DFT results

At the DD-RSH-CAM with spin-orbit coupling level, As3O12Rb3Y2 (C2/c) shows a calculated excess of the least direct gap over the band gap by DD-RSH-CAM of 0.04 eV. According to r²SCAN, CrN3Zn2 (Cmc21) has a shear modulus of 67 GPa and a Young's modulus of 178 GPa. At the r²SCAN level, PbAlF7 (P-1) shows a volume of 12 Å³ per atom. At the r²SCAN level, C2Pb7 (Pmma) shows a volume of 28 Å³ per atom. According to PBEsol+DMFT at 600 K with a fixed double counting, paramagnetic, AlNiP4Si2 (I-42m) (double counting: fixed, bands: pbesol, kelvin: 600) has a paramagnet's gap by DMFT of 0.0 eV, a mass enhancement by DMFT of 1.43, an electronic heat capacity coefficient γ by DMFT, per formula unit of 12.8 mJ/(mol K²), a paramagnet's largest lasting local moment along one axis by DMFT of 0.24 μB and a largest instantaneous local moment along one axis by DMFT of 0.99 μB. At the r2SCAN+U level, MgO6PdV2 (C2/m) shows a formation energy of -2.2 eV per atom. At the r2SCAN+D4 level, Bi2Po2S (R-3m) shows a volume of 33 Å³ per atom. According to HSE06, CoNi5Si3 (Pnma) has a bulk modulus in HSE06 of 199 GPa, a shear modulus in HSE06 of 80 GPa and a Young's modulus in HSE06 of 212 GPa. At the r2SCAN+rVV10 level, Bi3Cu3Si2 (P1) shows a volume of 22 Å³ per atom. According to r2SCAN+U, Fe3Li5O8 (C222) has a calculated least direct gap of 1.21 eV. According to r2SCAN+rVV10, F4Sn (I4/mmm) has a density of 5.11 g/cm³ and a cohesive energy of 4.08 eV/atom. Experimentally, it has a density of 4.78 g/cm³ (tetragonal, 298 K) and a cohesive energy of 3.69 eV per atom (heats of formation). According to derived from DFT (r2SCAN), N5Ta3 (Cmcm) has a band gap of the r2SCAN run from which G0W0 starts of 1.60 eV. At the r²SCAN level, the IrW (0 1 0) surface (Pnma) shows a work function of 5.0 eV. According to r2SCAN+DMFT on the frontier bands at 600 K with U = 2.9 eV, paramagnetic, O2V(M1) (u: 2.9, bands: r2scan, kelvin: 600) has a paramagnet's lasting local moment along one axis by DMFT on the frontier bands of 1 μB. According to r2SCAN+rVV10, Se7Sn3 (P1) has a formation energy of -0.4 eV per atom. According to r²SCAN, BaMoO6Sn (P-1) has a formation energy of -2.3 eV per atom. According to PBEsol+Gutzwiller, LuCoC (P42/mmc) (bands: pbesol) has a mass enhancement by the Gutzwiller approximation of 1.28, an electronic heat capacity coefficient γ by the Gutzwiller approximation, per formula unit of 7.7 mJ/(mol K²) and a root-mean-square local moment along one axis by the Gutzwiller approximation, on the most magnetic site of 1.45 μB. According to PBEsol, BeCo4Pd6Pt4 (I4/mmm) has a shear modulus of 88 GPa and a Young's modulus of 233 GPa. At the r2SCAN+rVV10 level, In2Se5Te (P-1) shows a density of 5.46 g/cm³, an energy above competing phases of 25 meV/atom and a cohesive energy of 3.07 eV/atom. According to r²SCAN, Be8SiC5 (I-4m2) has a formation energy of -0.2 eV per atom. According to r2SCAN+rVV10, GaS5SnTa (P4/nmm) has a density of 4.40 g/cm³, an energy above competing phases of 347 meV/atom, a cohesive energy of 4.31 eV/atom and a states at Fermi level of 0.22 per eV per atom. At the r2SCAN+rVV10 level, AsIr2O5 (Immm) (remark: the magnetic order is undecided) shows a magnetic moment of 0.0 μB per atom. According to r²SCAN, BaSiO3 (P212121) has a volume of 16 Å³ per atom. At the r²SCAN level, BaFe2S4 (I422) shows a bulk modulus of 35 GPa.